{"compound": "LiLa2AgO2Se2", "space_group": "P-4m2", "method": "r²SCAN", "volume [Å³/atom]": 20}
{"compound": "K2GeH6", "space_group": "Fm-3m", "method": "MACE-MPA-0 (machine-learned potential)", "volume [Å³/atom]": 14}
{"compound": "In5N2As3", "space_group": "R3m", "system": "at 3 GPa", "method": "PET-OMat-S (machine-learned potential)", "volume [Å³/atom]": 23}
{"compound": "NiCo2SiGe", "space_group": "P-6m2", "system": "at 3 GPa", "method": "LDA", "volume [Å³/atom]": 12}